DFT results

a (110)-oriented Ge-I surface (H-terminated 18.3 Å slab) was studied in r2SCAN, where its surface energy γ relative to the bulk crystal and gas-phase H2 equals 0.337 J/m². Within PET-OMat-S (machine-learned potential), the (10-10) surface of lonsdaleite (C) (P63/mmc) (13.1 Å film, hydrogen-capped) is found to have a surface energy γ relative to the bulk crystal and gas-phase H2 of -0.870 J/m². a (10-10)-oriented 4H-SiC surface (H-terminated 10.7 Å slab) was studied in PBEsol, where its surface energy γ relative to the bulk crystal and gas-phase H2 equals -0.005 J/m². Within PBEsol, a (100)-oriented SiGe surface (C2/m) (H-terminated 12.8 Å slab) is found to have a surface energy γ relative to the bulk crystal and gas-phase H2 of 0.248 J/m². Within PET-MAD-S 1.6 (machine-learned potential), a (001)-oriented c-Si surface (H-terminated 10.9 Å slab) is found to have a surface energy γ relative to the bulk crystal and gas-phase H2 of 0.603 J/m². a (110)-oriented zincblende SnGe surface (H-terminated 6.5 Å slab) was studied in PBE (remark: doubtful: it includes the strain energy of another functional's geometry), where its surface energy γ relative to the bulk crystal and gas-phase H2 equals 0.327 J/m².